Calculated properties

compound; system; functional; remark; result
gas-phase reaction Co(nacnac)3 → Co(nacnac)2 + nacnac; nacnac: N,N'-dimethyl-2,4-pentanediiminato; a collision-limit estimate on r2SCAN-D4//PBE0-D3(BJ); "not checked against measurements; the functionals disagree widely"; "log10 of an upper bound on the high-pressure rate constant in s⁻¹ at 200 °C 8.6; log10 of an upper bound on the high-pressure rate constant in s⁻¹ at 300 °C 11.4"
gas-phase reaction [BiI3]2 → 2 BiI3; -; a collision-limit estimate on r2SCAN-D4//PBE0-D3(BJ); "not checked against measurements; at the collision or kT/h limit"; log10 of an upper bound on the high-pressure rate constant in s⁻¹ at 200 °C 13.0
gas-phase reaction SnH3Cl → SnH2Cl + H; -; a collision-limit estimate on ωB97M(2)//PBE0-D3(BJ); not checked against measurements; "log10 of an upper bound on the high-pressure rate constant in s⁻¹ at 200 °C -17.5; log10 of an upper bound on the high-pressure rate constant in s⁻¹ at 300 °C -11.4; log10 of an upper bound on the high-pressure rate constant in s⁻¹ at 400 °C -7.2"
gas-phase reaction Cu(nacnac)(PF3) → Cu(nacnac) + PF3; nacnac: N,N'-dimethyl-2,4-pentanediiminato; a collision-limit estimate on ωB97M(2)//PBE0-D3(BJ); not checked against measurements; "log10 of an upper bound on the high-pressure rate constant in s⁻¹ at 200 °C 2.9; log10 of an upper bound on the high-pressure rate constant in s⁻¹ at 300 °C 5.6; log10 of an upper bound on the high-pressure rate constant in s⁻¹ at 400 °C 7.4"